Ca2Pd9Bi (P4/mmm), Zn substituting for Pd (Zn_Pd) (site 1 of 4), 1/18 substitution | MS-B86bl (remark: doubtful: it includes the strain energy of another functional's geometry) | ΔE_sub -0.19 eV
tetragonal Pt2Si, Cu substituting for Si (Cu_Si), 1/8 substitution | r2SCAN-L (remark: doubtful: it includes the strain energy of another functional's geometry) | ΔE_sub 1.27 eV
Rb3OI (Pm-3m), Cl substituting for I (Cl_I), 1/7 substitution | MS0 (remark: doubtful: it includes the strain energy of another functional's geometry) | ΔE_sub -0.40 eV
V3Al (Pm-3n), Re substituting for Al (Re_Al), 1/8 substitution | SOGGA (remark: doubtful: it includes the strain energy of another functional's geometry) | ΔE_sub -0.80 eV
ZrNbGa (I4/mmm), Zn substituting for Ga (Zn_Ga), 1/10 substitution | BEEF-vdW (remark: doubtful: it includes the strain energy of another functional's geometry) | ΔE_sub 1.07 eV
δ-FeAl3Si2 (Pbcn), Os substituting for Fe (Os_Fe), 1/4 substitution | PET-OMat-S (machine-learned potential) | ΔE_sub -0.30 eV
Ga4Al4As7Sb (Cm), Ge substituting for Al (site 4 of 4), 1 in 8 | DFT-r2SCAN | ΔE_sub 1.97 eV
Sc6CrTe2 (P-62m), Se substituting for Te, 1 in 6 | DFT-PBEsol | ΔE_sub -0.47 eV
Ca2Zn4GeSi3 (C222), In substituting for Si (In_Si) (5-fold site), 1/9 substitution | PET-OMat-S (machine-learned potential) | ΔE_sub 0.55 eV
KNa2BiBr6 (R3), Zn substituting for Na (Zn_Na) (site 2 of 2), 1/6 substitution | DFT-HSE06 | ΔE_sub 3.29 eV
AuInSn (P42/mmc), Al substituting for Sn (Al_Sn), 1/8 substitution | r2SCAN-L (remark: doubtful: it includes the strain energy of another functional's geometry) | ΔE_sub -0.13 eV
HfCrCo (Amm2), Fe substituting for Co (Fe_Co) (next to 2 Co, 4 Cr and 6 Hf), 1/12 substitution | DFT-r2SCAN | ΔE_sub 0.41 eV
PdAuAgCu (P4mm), Zn substituting for Au (Zn_Au), 1/8 substitution | rMS-RPBEl (remark: doubtful: it includes the strain energy of another functional's geometry) | ΔE_sub -0.30 eV
tetragonal rutile VO2, P substituting for O (P_O), 1/16 substitution | r2SCAN+D3(BJ) | ΔE_sub 5.80 eV
Ta2Nb2CrC5 (R-3m), Hf substituting for Ta, 1 in 8 | SevenNet-0 (machine-learned potential) | ΔE_sub -0.89 eV
Y2Sc2BBr5 (C2/m), Se substituting for Br (next to 3 Sc and 1 Y), 1 in 15 | DFT-PBEsol | ΔE_sub -0.08 eV